BaIn<sub>2</sub>TeSe<sub>3</sub> (C2) / rev-vdW-DF2 (remark: doubtful: it includes the strain energy of another functional's geometry) / energy of mixing from BaIn2Te4 and BaIn2Se4 in the I422 structure 10.86 meV/atom